Calculated properties

| crystal | symmetry | case | functional | result |
|---|---|---|---|---|
| Pt2Ni3 | R-3m | - | DFT (PBEsol) | lattice constant a 2.650 Å; lattice constant c 31.05 Å |
| CaPt4Ga6 | P-6m2 | - | DFT (r2SCAN) | lattice constant a 7.419 Å; lattice constant c 3.926 Å |
| NaSr3Sb2H | Immm | - | DFT (r2SCAN) | lattice constant a 4.762 Å; lattice constant b 4.947 Å; lattice constant c 17.64 Å; density 4.239 g/cm³; mean distance to the nearest neighbour 2.873 Å; shortest distance between two atoms 2.381 Å |
| In2NP | P3m1, no. 156 | C(P) center (site 1 of 2), substitution level 1/8 | DFT (r2SCAN) | lattice constant a 3.806 Å; lattice constant c 12.57 Å; mean distance from the doped site to its 4 nearest neighbours 2.183 Å; change in volume per atom -2.960 % |
| AsS | C2/m, no. 12 | - | rVV10 | lattice constant a 12.93 Å; lattice constant b 3.457 Å; lattice constant c 4.381 Å |
| Ag2Au3Ba3 | P2_1/m, no. 11 | - | DFT (r2SCAN) | lattice constant a 4.801 Å; lattice constant b 16.88 Å; lattice constant c 6.418 Å |
| CrSb3S8 | R-3m | - | r²SCAN+rVV10 | lattice constant a 7.239 Å; lattice constant c 17.60 Å; density 4.203 g/cm³; mean distance to the nearest neighbour 2.482 Å; mean distance from S to its 3 nearest neighbours 2.542 Å |
| Nb4Cu3 | Cmmm | Pt substituting for Cu, 1 in 12 | DFT (r2SCAN) | lattice constant a 4.968 Å; lattice constant b 8.593 Å; lattice constant c 5.028 Å; mean distance from the doped site to its 4 nearest neighbours 2.530 Å; change in volume per atom 0.886 % |